Simulation summary

1. YBi2FeO6 (R3): PBE0 calculated VBM–CBM gap 3.94 eV